According to r²SCAN+rVV10, BaCd2As2 (P63/mmc) has a volume of 27.2 Å³ per atom.